Calculated properties

According to r2SCAN, MoTa₂O₈ [Cm] has an average voltage vs. Li down to 0.05 V of 1.12 V, a gravimetric Li capacity (0.05 V lower cut-off) of 732 mAh/g and a volumetric change when discharged against lithium to a 0.05 V cut-off of 59 %.